Calculated properties

ordered In0.75Ga0.25S in I-42m by r²SCAN → calculated band-gap energy 0.47 eV